Simulation summary

Formula & Symmetry & expt. & Functional & Remark & ΔH$_f$ [eV atom⁻¹] \\
\hline
TaAgAl & I4mm & - & WC & - & -0.07 \\
SnMoS$_4$ & R3m & - & rVV10 & - & -0.49 \\
TiNbRu$_4$Rh$_2$Al$_4$ & C2/m & - & vdW-DF-cx & doubtful: it includes the strain energy of another functional's geometry & -0.75 \\
CaAu2Sn2 & I4/mmm & - & OFR2 & - & -0.42 \\
HgO & R3m & HgO (montroydite (red, orthorhombic), Pnma): formation enthalpy = -90.83 kJ/mol (298.15 K) & MACE-MPA-0 (machine-learned potential) & doubtful: it relaxed to a cell whose proportions differ from the given one's by over 8% & -0.32 \\
Ag$_2$ZrF$_6$ & P-31m & - & hybrid DFT (HSE06) & - & -2.70 \\
KRbCu$_2$ZrTe$_4$ & P2 & - & SevenNet-l3i5 (machine-learned potential) & - & -0.76 \\
TiMoC & P31m & - & SCAN & doubtful: it includes the strain energy of another functional's geometry & -0.56 \\